Computed values

1. monoclinic PbBa4SeI2 (P2/m), I-site Cl (ClI) (site 1 of 2), substituted fraction x = 1/8: MACE-MPA-0 (machine-learned potential) substitution energy -0.60 eV
2. hexagonal Rh3BaGe2 (P6/mmm), Ba-site Y (YBa), substituted fraction x = 1/6: r2SCAN meta-GGA substitution energy -0.60 eV
3. pyrite-type lead dioxide, Pb-site Hf (HfPb), substituted fraction x = 1/8: DFT-LDA (remark: doubtful: it includes the strain energy of another functional's geometry) substitution energy -8.06 eV
4. In2AlAs3 (Cm), Ge substituting for Al, 1 in 5: DFT-LDA (remark: doubtful: it includes the strain energy of another functional's geometry) substitution energy 1.36 eV
5. hexagonal zinc sulphide, Zn-site Mo (MoZn), substituted fraction x = 1/18: SevenNet-0 (machine-learned potential) substitution energy 2.30 eV
6. hexagonal Ni12Sc2P7 (P-6), Sc-site Hf (HfSc) (15-fold site), substituted fraction x = 1/4: r2SCAN+SOC substitution energy 0.65 eV
7. tetragonal Ga3In4Sb7 (I-4m2), Ga-site Al (AlGa) (site 2 of 2), substituted fraction x = 1/6: GGA-PBEsol substitution energy 0.01 eV
8. monoclinic In2ScYN4 (C2/m), Sc-site Hf (HfSc), substituted fraction x = 1/4: r2SCAN meta-GGA (remark: doubtful) substitution energy 0.50 eV
9. Hf2V3Pt (R-3m), Pd substituting for Pt, 1 in 4: HSE06 hybrid DFT substitution energy 1.51 eV
10. orthorhombic ZnCd5Se5Te (Pmm2), Cd-site Tl (TlCd) (site 5 of 5), substituted fraction x = 1/10: DFT-LDA (remark: doubtful: it includes the strain energy of another functional's geometry) substitution energy 1.13 eV
11. cubic AlFeCo2 (Fm-3m), Co-site W (WCo), substituted fraction x = 1/16: GGA-PBEsol substitution energy 1.70 eV
12. tetragonal TaSrNO2 (P4mm), N-site S (SN), substituted fraction x = 1/6: HSE06 hybrid DFT (remark: doubtful: it includes the strain energy of another functional's geometry) substitution energy 0.50 eV